First-principles data

formula  space group  case  functional  remark  surface energy γ [J/m^2]  measured
Ge₃LaRh  I4mm  (100) facet, 4.4 Å thick  MS2  doubtful: it includes the strain energy of another functional's geometry  1.22  -
aluminium tantalate  I4₁md  (110) facet, 4.6 Å thick  r2SCAN  -  1.25  -
copper  Fm-3m  (001) facet, 3.6 Å thick  BLYP  doubtful: it includes the strain energy of another functional's geometry  0.86  Cu (Fm-3m): mean surface energy 1.75 J/m² (in ultra high vacuum or helium)
SnS2  Fd-3m  (001) surface, 7.8 Å film  PBEsol  -  0.38  -
rock salt indium(III) phosphide  -  (110) facet, 3.9 Å thick  rev-vdW-DF2  doubtful: it includes the strain energy of another functional's geometry  0.65  InP (F-43m): surface energy 0.86 J/m² ((110) face, fracture surface energy)
β-lithium gallium oxide  -  (100) facet, 8.1 Å thick  PW91  doubtful: it includes the strain energy of another functional's geometry  1.40  -
GeN₄Sn₂  P2₁/m  (010) facet, 8.3 Å thick  vdW-DF-cx  doubtful: it includes the strain energy of another functional's geometry  1.67  -
CsCl-type AgSc  -  (110) facet, 9.6 Å thick  revPBE  doubtful: it includes the strain energy of another functional's geometry  1.03  -